DFT results

We ran rev-vdW-DF2//r2SCAN+rVV10 on the reaction Si4H10(g) → Si2H5* + Si2H5* (dissociative adsorption; the two halves go to facing atoms of two dimer rows) at whichever two nearby dimer atoms give the lowest path (bare Si and bare Si) on clean Si(001)-(2×1) (2.36 nm² slab cell) (remark: r2SCAN+rVV10 missed its lab check on barriers; a lower path may exist; a state with two lone dangling bonds may have a lower, spin-polarized form) and found that its transition-state energy relative to the adsorbed state is 0.39 eV, its ΔE‡ measured from the infinitely separated reactants is -0.54 eV, its reverse activation barrier E_a(rev) is 1.60 eV and its energetic span of the reaction path (largest rise from any state to a later one) is 0.39 eV.